Computed values

Task: estimate the hybrid DFT (HSE06) result for the (10-10) surface of Mg3NiIn3Ge2 in P-62m (18.8 Å film) (remark: doubtful).
Answer: work function 4.0 eV

Q: What does DFT (r2SCAN) give for the (110) surface plane of Mg4ZrZn5 in #123 (9.1 Å film)?
A: The work function is 3.8 eV.

Q: What does DFT (PBEsol) give for the (110) surface plane of Ta3MoN4 in #10 (5.0 Å film)?
A: The work function is 4.7 eV.

Task: estimate the DFT (LDA) result for the (100) surface plane of Rh2O3(II)-type iron sesquioxide (6.9 Å film) (remark: doubtful).
Answer: work function 5.4 eV
In experiments on Fe2O3 (R-3c), the work function is 5.4 eV (average for clean surface).

Task: estimate the hybrid DFT (HSE06) result for the (11-20) surface plane of Ir3Co in #187 (4.0 Å film) (remark: doubtful).
Answer: work function 4.8 eV

Task: estimate the DFT (LDA) result for the (100) surface plane of SrMgPt2Zn in #119 (4.2 Å film).
Answer: work function 3.0 eV

Q: What does DFT (PBEsol) give for the (110) surface plane of La2ScZn in #99 (10.0 Å film)?
A: The work function is 3.1 eV.

Q: What does DFT (LDA) give for a nanosheet of HfSeTe in #6 (1 layer) (remark: doubtful)?
A: The work function is 5.2 eV.

Task: estimate the DFT (PBEsol) result for the (11-20) surface plane of Hf4GaGeC2 in #187 (6.5 Å film).
Answer: work function 3.4 eV

Task: estimate the optB86b-vdW result for gallium at the tin position (Ga_Sn) in a sheet of ZrSnSe4 (25% Ga).
Answer: work function 6.2 eV

Task: estimate the r²SCAN+SOC result for the (100) surface of TaNb2C3 in P4/nmm (4.7 Å film).
Answer: work function 4.0 eV

Task: estimate the DFT (r2SCAN) result for the (11-20) surface plane of Y4N3 in #166 (3.5 Å film).
Answer: work function 2.9 eV

Q: What does HSEsol give for vanadium at the titanium position in a sheet of HfTi2Te6 (1 in 8) (remark: doubtful)?
A: The work function is 5.1 eV.

Task: estimate the HSEsol result for the (010) surface plane of Sr4Ca3Zn2 in #12 (8.5 Å film).
Answer: work function 2.7 eV

Q: What does DFT (LDA) give for the (11-20) surface plane of YScAsTe in #160 (10.0 Å film)?
A: The work function is 3.8 eV.

Q: What does HSEsol give for the (100) surface plane of Pd5Sn in #12 (16.5 Å film)?
A: The work function is 4.7 eV.

Q: What does DFT (PBEsol) give for the (10-10) surface plane of Sc3IrGa5 in #189 (22.8 Å film)?
A: The work function is 3.7 eV.

Task: estimate the DFT (PBEsol) result for the (110) surface plane of LaYAgAl in #99 (10.1 Å film).
Answer: work function 3.1 eV

Task: estimate the rVV10 result for the (110) surface of AgAuSn in F-43m (9.0 Å film).
Answer: work function 4.6 eV

Task: estimate the hybrid DFT (HSE06) result for the (100) surface plane of CaFeNiSi2 in #119 (7.7 Å film).
Answer: work function 4.0 eV

Q: What does DFT (PBEsol) give for the (110) surface plane of CaMgLa2 in #99 (5.2 Å film)?
A: The work function is 2.9 eV.

Task: estimate the BEEF-vdW result for the (110) surface plane of MoRh3Zn2 in #123 (8.0 Å film).
Answer: work function 4.9 eV

Task: estimate the DFT (r2SCAN) result for the (110) surface plane of Ni5CuAl4 in #123 (8.1 Å film).
Answer: work function 4.8 eV

Task: estimate the DFT (PBEsol) result for the (100) surface plane of orthorhombic Pt3Si (8.3 Å film).
Answer: work function 5.0 eV

Q: What does DFT (PBEsol) give for the (10-10) surface of Mg6La2Ge3 in P-62m (14.2 Å film)?
A: The work function is 3.8 eV.

Q: What does DFT (PBEsol) give for the (0001) surface plane of Nb3Se4 in #176 (3.4 Å film)?
A: The work function is 4.4 eV.

Q: What does DFT (PBEsol) give for the (11-20) surface plane of MoNiCu in #187 (8.2 Å film)?
A: The work function is 5.1 eV.

Q: What does MS-PBEl give for a nanosheet of TaWS4 in #59 (3 layers)?
A: The work function is 5.9 eV.

Q: What does DFT (PBEsol) give for the (110) surface of ScZrRuCo in F-43m (11.2 Å film)?
A: The work function is 4.1 eV.

Q: What does HSE12s+SOC give for the (010) surface plane of Ca3PdCu in #11 (4.2 Å film)?
A: The work function is 2.7 eV.

Task: estimate the DFT (PBEsol) result for the (110) surface plane of Fe3Pt2Pd in #123 (7.6 Å film).
Answer: work function 5.0 eV

Q: What does hybrid DFT (HSE06) give for the (110) surface of MoNiP in Pnma (9.2 Å film)?
A: The work function is 4.5 eV.